{"formula": "Mg2CoAuN", "sg": "P4/mmm", "xc": "r2SCAN", "width of hyperbolic range [eV]": 0.25, "mean interband ε2 from 800 to 2500 nm": 25}
{"formula": "K2CaZrSe4", "sg": "P2/m", "xc": "r²SCAN+rVV10", "hole mass (along b) [m_e]": 0.26, "hole mass (along a) [m_e]": 0.88, "hole mass (normal to the ab plane) [m_e]": 2.8}
{"formula": "La4CuN2", "sg": "Cmcm", "xc": "r2SCAN", "site moments (Cu) [μB]": 0.03}
{"formula": "K2TmSbTe4", "sg": "P2/m", "xc": "r²SCAN+rVV10", "hole mass (along a) [m_e]": 0.47, "hole mass (along b) [m_e]": 1.0, "hole mass (normal to the ab plane) [m_e]": 10}